Computed values

| crystal | space group | functional | remark | mixing energy relative to CaGa2SiN4 and CaGa2SiP4 in the I-42m structure [meV per atom] |
|---|---|---|---|---|
| Ga2CaSiPN3 | Cm | OFR2 | doubtful: the cell and its end members may not have kept one structure | 92.31 |